Calculated properties

r2SCAN gives an O atom (bonded to 3 In; 2.31 Å from the defect) at an O vacancy holding one H (charge +1; as H on metal; the missing O was bonded to 4 In; nearest metals In at 2.0 Å, In at 2.1 Å, In at 2.2 Å, In at 2.8 Å and In at 3.7 Å) in amorphous In-Ga-Zn oxide (In:Ga:Zn = 4:1:1) (remark: not checked against measurements; a learned potential made the glass; without the cell's charged background, about 0.2 eV higher per unit of positive charge; with the core hole its sign may differ) an initial-state O 1s binding-energy shift (relative to its element's mean in the defect-free film) of 0.15 eV and an initial-state O 1s binding-energy shift (relative to the same atom without the defect) of 0.36 eV.
r2SCAN predicts that an O atom (bonded to 2 In and 1 Zn; 3.23 Å from the defect) at an O vacancy holding one H (charge +1; as H on metal; the missing O was bonded to 3 In and 1 Ga; nearest metals Ga at 1.9 Å, In at 2.5 Å, In at 2.5 Å, In at 2.6 Å and Ga at 3.3 Å) in amorphous InGaZnO4 of low density (5.53 g/cm³) (remark: not checked against measurements; a learned potential made the glass; without the cell's charged background, about 0.2 eV higher per unit of positive charge; with the core hole its sign may differ) has an initial-state O 1s binding-energy shift (relative to its element's mean in the defect-free film) of -0.40 eV and an initial-state O 1s binding-energy shift (relative to the same atom without the defect) of -0.03 eV.